First-principles data

As2 Li6 O6 S1 Se1 in R3, #146 was studied in r²SCAN, where its computed bandgap equals 2.70 eV.